crystal  functional  bulk modulus [GPa]  static dielectric constant  binding energy E_b of adsorbed H₂O [kJ/mol]
SiO₂ zeolite TON with 9 bridging CF₂ groups  Ours   (PBE-D4)  45.5  3.92  26.5